{"formula": "Bi₂Se₂S", "sg": "Pnma", "case": "sulfur vacancy defect", "xc": "r2SCAN+rVV10 with HSE06 band edges", "(2+/0) charge transition level above the VBM [eV]": 1.18, "(2+/0) charge transition level below the CBM [eV]": 0.36, "(0/2-) charge transition level above the VBM [eV]": 1.23, "(0/2-) charge transition level below the CBM [eV]": 0.31}
{"formula": "chalcopyrite AgGaSe2", "sg": "I-42d", "case": "Se vacancy, in the growth that favours it most", "xc": "r2SCAN with HSE06 band edges", "formation energy E_f of the defect with charge +2 for a Fermi level at the top of the valence band [eV]": 0.77, "formation energy E_f of the defect with charge +1 for a Fermi level at the top of the valence band [eV]": 1.92, "formation energy E_f of the defect with charge 0 for a Fermi level at the top of the valence band [eV]": 1.90, "formation energy E_f of the defect with charge -1 for a Fermi level at the top of the valence band [eV]": 2.88, "formation energy E_f of the defect with charge -2 for a Fermi level at the top of the valence band [eV]": 4.38}
{"formula": "CuLa₃GeS₇", "sg": "P6₃", "case": "hole self-trapping", "xc": "r2SCAN", "polaron self-trapping energy [eV]": 0.15, "E_t − E_v [eV]": 0.43, "lattice distortion energy [eV]": 0.28}
{"formula": "zincblende AlP", "sg": "F4̄3m", "case": "substitutional magnesium impurity at the aluminum site", "xc": "r2SCAN with HSE06 band edges", "remark": "further charges may be stable", "number of unpaired electrons in the 0 charge state": 1, "number of unpaired electrons in the -1 charge state": 0.00}
{"formula": "(211) VYB₄ surface", "sg": "Pbam", "case": "top layer VYB4, then VYB4", "xc": "r2SCAN", "tensile surface stress τ averaged over in-plane directions [N/m]": 1.9}
{"formula": "(111̄) Co₂Ca₃O₆ surface", "sg": "C2/c", "case": "top layer 2 Ca, then 2 O, from the bulk band edges", "xc": "r2SCAN+U", "ionization potential (IP) [eV]": 3.8}
{"formula": "(111) GaIn₃O₆ surface", "sg": "Ia3̄", "case": "top layer 3 O, then 3 O and 6 O", "xc": "r2SCAN", "surface formation energy [J/m^2]": 1.0}
{"formula": "BiAgP₂S₆", "sg": "P1̄", "xc": "r2SCAN+rVV10", "first-neighbor distance r(P–S) [angstrom]": 2.00, "first-neighbor distance r(Ag–S) [angstrom]": 2.55, "first-neighbor distance r(Bi–S) [angstrom]": 2.80}
{"formula": "(001) HgCu₂O₄ surface", "sg": "I4₁/amd", "case": "top layer a half layer of Hg, then 2 O", "xc": "r2SCAN", "change in distance of the outermost Hg atoms from the slab midplane on relaxation [angstrom]": -0.61}
{"formula": "La₂O₆S", "sg": "C2/c", "case": "substitutional nitrogen impurity at the oxygen site, site 8f at 0.09 0.37 0.79", "xc": "r2SCAN with HSE06 band edges", "emission FWHM at 300 K for electron capture in charge state 0 [eV]": 0.78}
{"formula": "(001) Fe₂Cu₂Ge₄O₁₃ surface", "sg": "P2₁/m", "case": "top layer 2 O, then Ge", "xc": "r2SCAN+U", "occupied surface-state level above the bulk VBM [eV]": 0.38, "energy separation of unfilled surface states below the conduction-band bottom [eV]": 0.39, "tensile surface stress τ averaged over in-plane directions [N/m]": -2.1}
{"formula": "(0001) hexagonal Co₃N surface", "case": "top layer a half layer of N, then 3 Co", "xc": "r2SCAN", "surface formation energy [J/m^2]": 1.8}
{"formula": "wurtzite ZnO", "sg": "P63mc", "case": "In on Zn's site next to In on Zn's site", "xc": "r2SCAN", "energy of the lowest-lying structure found with net charge +2 and pair distance 4.56 Å, referenced to the closest pair [eV]": -0.14}
{"formula": "(010) cementite-type Co₃C surface", "case": "top layer Co, then CoC", "xc": "r2SCAN", "surface formation energy [J/m^2]": 2.4}
{"formula": "4H-SiC", "sg": "P6₃mc", "case": "complex formed by antisite silicon on the carbon sublattice and a substitutional nitrogen impurity at the carbon site", "xc": "r2SCAN", "remark": "at or just beyond a band edge in HSE06", "(2+/+) charge transition level above the VBM [eV]": -0.28}
{"formula": "(010) Zr₂Se surface", "sg": "Pnnm", "case": "top layer Zr, then ZrSe", "xc": "r2SCAN", "change in distance of the outermost Zr atoms from the slab midplane on relaxation [angstrom]": -0.38}